Computed values

| crystal | symmetry | case | functional | result | observed |
|---|---|---|---|---|---|
| TmAgTe2 | P-42_1m | - | MACE-MPA-0 (machine-learned potential) | volume per atom 29.1 Å3/atom | - |
| Fe2Ru9Zn | P4/mmm | - | PET-OMat-S (machine-learned potential) | E_f 0.18 eV atom⁻¹ | - |
| chalcopyrite copper thiogallate | I-42d | -1% uniaxial strain along [110] | PBEsol+D3 | theoretical energy band gap 0.76 eV | unstrained CuGaS2 (chalcopyrite, I-42d): band gap = 2.38 eV (298 K) |
| AsSb | Fm-3m | - | r2SCAN+D3(BJ) | ρ 6.825 g/cm3; nearest-neighbor distance averaged over all atoms 2.882 Å; unit-cell parameter a 5.763 Å; minimum pair distance r_min around Sb sites 2.882 Å | AsSb (hexagonal, R-3m): density = 6 g/cm³ (298 K) |